{"formula": "Ga2InScO6", "sg": "P-3m1", "case": "-2% biaxial strain in the (10-10) plane", "xc": "HSE06", "calculated E_g [eV]": 3.91}
{"formula": "MnTaB2", "sg": "Amm2", "case": "on the lattice of VMnB2", "xc": "PBEsol", "electronic density of states near the Fermi level (within about 0.2 eV) [states/eV per atom]": 0.517, "mean magnitude of the group velocity on the Fermi surface [10⁵ m/s]": 3.679, "spin polarisation near the Fermi level [%]": 16.37, "maximum local spin moment [Bohr magnetons]": 1.054}
{"formula": "PtFeLaGe2", "sg": "I-4m2", "case": "-1.5% biaxial strain in the (001) plane", "xc": "PBE", "electronic density of states near the Fermi level (within about 0.2 eV) [states/eV per atom]": 1.034, "spin polarisation near the Fermi level [%]": -39.94, "maximum local spin moment [Bohr magnetons]": 2.183, "ΔE vs. the undeformed cell [meV/atom]": 4.175, "mean in-plane stress σ_∥ (positive = tensile) [GPa]": -1.982}
{"formula": "HfZrTi2O8", "sg": "Imm2", "xc": "MACE-MPA-0 (machine-learned potential)", "mean atomic volume [Å^3/atom]": 11.8}
{"formula": "zinc-blende GaAs", "case": "+1% uniaxial strain along [111]", "xc": "vdW-DF-cx", "lowest q = 0 optical phonon frequency ν_opt (minus sign if imaginary) [1/cm]": 256.2}
{"formula": "MoSSe", "sg": "P-6m2", "case": "-1.6% uniaxial strain along [1-100]", "xc": "GW (G0W0 from PBEsol)", "calculated minimum direct energy gap [eV]": 1.470}
{"formula": "PbCl2", "case": "sheet, on the lattice of PbBr2", "xc": "r2SCAN", "electron affinity (EA) [eV]": 4.16}
{"formula": "Al3GaS6", "sg": "R3", "case": "-0.8% biaxial strain in the (0001) plane", "xc": "PBE", "low-frequency dielectric constant": 18.2}
{"formula": "PdSc2EuSi3", "sg": "Pnma", "xc": "PBE+U", "calculated k-mesh bandgap (can be wider than the actual bandgap, values under 0.1 eV given as 0) [eV]": 0.00}
{"formula": "MnRuPt4Al2", "sg": "R-3m", "xc": "PBE", "remark": "doubtful", "calculated E_g [eV]": 0.00}
{"formula": "YSc2N3", "sg": "P-3m1", "xc": "LDA", "D(E_F) [states/eV per atom]": 0.023}
{"formula": "Zr3N4", "sg": "I-43d", "measured": "Zr3N4 (cubic (c-Zr3N4), I-43d): band gap = 1.6 eV", "xc": "PBE", "calculated minimum direct energy gap [eV]": 1.692}
{"formula": "Al2Ga2N3P", "sg": "Cm", "xc": "MACE-MPA-0 (machine-learned potential)", "incompressibility [GPa]": 121}
{"formula": "quartz-type GeO2", "case": "-1.5% uniaxial strain along [1-100]", "xc": "PBEsol", "ΔE vs. the undeformed cell [meV/atom]": 0.626, "tension-positive uniaxial stress [GPa]": -0.699}
{"formula": "GeSi3O8", "sg": "Pmmm", "case": "at 10 GPa", "xc": "rigid-ion Morse (force field)", "mean atomic volume [Å^3/atom]": 8.3}
{"formula": "InScN2", "sg": "R-3m", "xc": "PBEsol", "lowest q = 0 optical phonon frequency ν_opt (minus sign if imaginary) [1/cm]": 133.0, "direction-averaged optical dielectric constant": 9.101}
{"formula": "Al2PtRh", "sg": "P4/mmm", "xc": "r2SCAN", "electronic density of states near the Fermi level (within about 0.2 eV) [states/eV per atom]": 0.382, "mean magnitude of the group velocity on the Fermi surface [10⁵ m/s]": 6.110}
{"formula": "SnHfN2Cl2", "case": "sheet", "xc": "HSE06", "remark": "doubtful", "electron affinity (EA) [eV]": 4.53}
{"formula": "Zn5AuAgMg5", "sg": "Pm", "case": "-1.5% biaxial strain in the (010) plane", "xc": "LAK", "remark": "doubtful: the average over energy may be far from the value at the Fermi level itself, and can even change the other way", "electronic density of states near the Fermi level (within about 0.4 eV) [states/eV per atom]": 0.295}
{"formula": "Sn2CaBaO6", "sg": "P4/mmm", "xc": "rigid-ion Morse (force field)", "mean atomic volume [Å^3/atom]": 13.5}
{"formula": "V2BiLiO7", "sg": "C2", "xc": "MACE-MPA-0 (machine-learned potential)", "mean atomic volume [Å^3/atom]": 14.8}
{"formula": "ZnCdSn2O4", "sg": "P4/mmm", "xc": "MACE-MPA-0 (machine-learned potential)", "incompressibility [GPa]": 103}
{"formula": "CaCu5-type LaCo5", "sg": "P6/mmm", "measured": "saturation moment per atom = 1.18 μB (CaCu5 type, 4.2 K)", "xc": "rev-vdW-DF2", "net magnetization [μB per atom]": 1.11}
{"formula": "Ag3Au", "sg": "Pm-3m", "case": "on the lattice of Ag3In", "xc": "optB88-vdW", "electronic density of states near the Fermi level (within about 0.2 eV) [states/eV per atom]": 0.294}